Simulation summary

HSE06 predicts that a nearest-neighbor Mg_Ga–N_P pair in gallium monophosphide has a binding energy (positive if they attract) (Mg_Ga(-1) + N_P(0) → Mg_Ga–N_P(-1)) of 0.77 eV.

r2SCAN+U predicts that the (010) face of monoclinic ferric selenate in P2_1/c (outermost layer O (out of Se2O3), subsurface 2 O, O, half a plane of Se, O, Se2O2 (out of Se2O3), O, 2 O, 2 Fe, O, 2 O, O, 2 Fe, 2 O, O, Se2O3, O, 2 O, O and 2 Se) has a calculated gap at face of 1.26 eV.

r2SCAN with HSE06 band edges gives H_i in double perovskite Sr2CaWO6 in P2_1/c (remark: further charges may be stable) a unpaired electrons (charge +1) of 0.00 and a unpaired electrons (charge 0) of 1.

r2SCAN with HSE06 band edges gives V_P in cubic RhPSe in P2_13 (remark: further charges may be stable) a transition level above valence band (+1/0) of 0.84 eV and a transition level below conduction band (+1/0) of 1.00 eV.

r2SCAN+rVV10 with HSE06 band edges predicts that In_Se in rhombohedral ScInSe2 in R3m (site 3a at 0 0 0.6, in the growth that favours it most) (remark: further charges may be stable) has a formation energy with Fermi level in mid gap of 1.82 eV.

r2SCAN gives the (112) face of tetragonal Al2AsP in P-4m2 (outermost layer Al2AsP, subsurface Al2AsP) an outer atoms move out from slab middle (Al) of -0.45 Å, an outer atoms move out from slab middle (As) of 0.25 Å and an outer atoms move out from slab middle (P) of 0.12 Å.

r2SCAN+rVV10 with HSE06 band edges predicts that In_P in orthorhombic Sr3In2P4 in Pnnm (site 4g at 0.25 0.83 0, in the growth that favours it most) has a formation energy with Fermi level at valence band top (charge -2) of 4.15 eV.

r2SCAN predicts that the (100) face of orthorhombic ErIrSi in Pnma (outermost layer Ir, subsurface Si) has a work function of 5.08 eV.